Simulation summary

## alpha-Al$_{2}$O$_{3}$, La$_{Al}$, spin magnetic moments of 1 and 0 μB in charge states +1 and 0, respectively
HISS results
remark: this method missed its lab check
trap level E$_{t}$ − E$_{v}$ (+/0): 1.21 eV
trap depth E$_{c}$ − E$_{t}$ (+/0): 8.24 eV